Simulation summary

Hf₂GaSi₃ [R3̄m, No. 166]; PET-OMAD-S (machine-learned potential); bulk modulus 127 GPa
Ir₂CuPtAl₄ [C222, No. 21]; PBEsol (remark: without LO-TO splitting); highest zone-center phonon 478 cm-1
ZrRhNiIn [F4̄3m, No. 216]; LDA; formation energy -0.6 eV/atom
TiRu6Rh [Fm-3m]; PBEsol; lowest optical phonon at the zone centre (negative if imaginary) 95.01 cm⁻¹; electron-phonon coupling constant λ 0.617; electrons' mean free path at 300 K 5.153 nm
GaInAs2 [R-3m]; PBEsol; lowest optical phonon at the zone centre (negative if imaginary) 79.58 cm⁻¹; resistivity from phonons at 300 K (in the basal plane) 30.10 μΩ cm; resistivity from phonons at 300 K (along c) 29.48 μΩ cm; electron-phonon coupling constant λ 1.434; electrons' mean free path at 300 K 3.023 nm
Ag₂H₆N₂IBr [Pm, No. 6]; r2SCAN; lattice constant a 4.406 Å; lattice constant b 6.039 Å; lattice constant c 6.965 Å; density 4.124 g/cm³; mean distance to the nearest neighbour 1.483 Å; β of the conventional cell 97.22 °
BeHg4S4Se [R3m]; r²SCAN+D4; formation energy -0.4 eV/atom
1T-vanadium(IV) sulfide, +2.4% uniaxial strain along [11-20]; r²SCAN+D3(BJ)+SOC; density of states within about 0.2 eV of the Fermi level 0.340 states/eV per atom; largest spin moment on one atom 1.177 μB; largest orbital moment on one atom, in size 0.019 μB
CdPb₃S₃Se [Pmmm, No. 47]; PBEsol (remark: without LO-TO splitting); highest zone-center phonon 204 cm-1
KBaSb [P4/nmm]; PET-OMat-S (machine-learned potential) (remark: without LO-TO splitting); highest zone-center phonon 119 cm-1
As2Se3 [P-3m1], +1.6% biaxial strain in the (0001) plane; r²SCAN+D3(BJ); lowest optical phonon at the zone centre (negative if imaginary) -29.54 cm⁻¹
HfAgZn₂ [F4̄3m, No. 216]; TM; density of states within about 0.2 eV of the Fermi level 0.342 states/eV per atom; mean Fermi velocity 6.987 10⁵ m/s
Sb₄Se₃ [Pnma, No. 62], at 1.5 GPa; r²SCAN+D3(BJ); theoretical band gap 1.0 eV
Al₄BAs₅ [R3m, No. 160]; MN15-L; electron effective mass 0.16 m_e
strontium orthogermanate [Ama2, No. 40]; rigid-ion Morse (force field); volume 16 Å³/atom
Ba₂CdSeO₆ [Fm3̄m, No. 225]; SCAN; electron effective mass 0.18 m_e